DFT results

According to DFT-r2SCAN, an O atom (bonded to 1 In, 1 Ga and 2 Zn; 2.71 Å from the defect) at an O vacancy holding one H (charge +1; as H on metal; the missing O was bonded to 2 In and 2 Zn; nearest metals Zn at 1.7 Å, Zn at 2.0 Å, In at 2.1 Å, In at 3.0 Å and In at 3.5 Å) in amorphous InGaZnO4 (cooled at 270 K/ps) (remark: such values missed their lab check; a learned potential made the glass) has a nuclear quadrupole coupling constant C_Q of ¹⁷O of 2.50 MHz and a quadrupolar asymmetry of 0.34.